DFT results

formula  symmetry  system  method  remark  surface energy [J/m²]
hexagonal ThPtIn(10-10) surface  P-62m, #189  19.5 Å film  N12  doubtful: it includes the strain energy of another functional's geometry  1.59
monoclinic K2TiBr4I2(001) surface  C2/m, #12  6.2 Å film  DFT (r2SCAN)  -  0.07
orthorhombic Ga5N2P3(100) surface  Imm2, #44  5.4 Å film  DFT-LDA  doubtful: it includes the strain energy of another functional's geometry  1.08
monoclinic Mo3IrPt2(100) surface  P2/m, #10  14.6 Å film  r²SCAN+D3(BJ)  -  3.10
tetragonal MoFeRhNi(100) surface  I-4m2, #119  9.1 Å film  PET-OMat-S (machine-learned potential)  -  2.66
orthorhombic Ca2Cu3O5(100) surface  Cmmm, #65  5.8 Å film  DFT (PBEsol)  -  1.11
orthorhombic MoRhP(010) surface  Pnma, #62  7.8 Å film  r²SCAN+rVV10  -  2.89
trigonal PtNiAgAl3(11-20) surface  P3m1, #156  7.2 Å film  DFT (r2SCAN)  -  1.26
rhombohedral Hf2S3(11-20) surface  R-3, #148  12.1 Å film  DFT (PBEsol)  -  0.92
tetragonal Sc4NbCo5(101) surface  P4/mmm, #123  12.1 Å film  HISS  doubtful: it includes the strain energy of another functional's geometry  2.16
rhombohedral Zr3C(11-20) surface  R-3m, #166  8.1 Å film  DFT (PBEsol)  -  2.18
tetragonal Sc3GeN(101) surface  P4/mbm, #127  5.3 Å film  MACE-MPA-0 (machine-learned potential)  -  1.53
tetragonal Ta2Pt(100) surface  I4/mcm, #140  12.7 Å film  EAM (force field)  -  1.97
tetragonal WMo2Co2(100) surface  I4mm, #107  10.8 Å film  PET-OMat-S (machine-learned potential)  -  3.04
orthorhombic W2MoVO8(010) surface  Cmm2, #35  6.8 Å film  DFT (r2SCAN)  -  1.11
CdTe  Pmmn  (001) surface, 13.8 Å film  PBEsol+D3  doubtful: it includes the strain energy of another functional's geometry  0.45
triclinic AuCuSn3(110) surface  P-1, #2  7.6 Å film  DFT (r2SCAN)  doubtful: it includes the strain energy of another functional's geometry  0.49
monoclinic CsRbHOCl(010) surface  Cm, #8  8.6 Å film  DFT (r2SCAN)  -  0.25
tetragonal ZrPd5Ag2(100) surface  I4/mmm, #139  4.0 Å film  HSE12  doubtful: it includes the strain energy of another functional's geometry  1.45
monoclinic Ta2W2C3Si(010) surface  C2/m, #12  7.7 Å film  DFT (PBEsol)  -  2.67
monoclinic Ga2AlAs3(100) surface  C2, #5  12.0 Å film  DFT (r2SCAN)  -  0.81
ZrMo4  I4/m  (100) surface, 7.2 Å film  DFT (PBEsol)  -  2.78
YFe2Ge2  I4/mmm  (100) surface, 5.9 Å film  hybrid DFT (HSE06)  doubtful: it includes the strain energy of another functional's geometry  0.92
tetragonal CrIr(101) surface  P4/mmm, #123  8.6 Å film  DFT (r2SCAN)  doubtful: the cells may be in different spin or electronic states, so their differences needn't come from the stated change  2.55